{"formula": "rhombohedral sodium lanthanum actinium telluride Na4LaAc3Te8", "sg": "R-3m, #166", "xc": "r2SCAN+rVV10", "energy above hull [meV/atom]": 2, "cohesive energy [eV/atom]": 4.17, "density [g/cm³]": 5.61, "formation energy with spin-orbit coupling [eV/atom]": -1.641}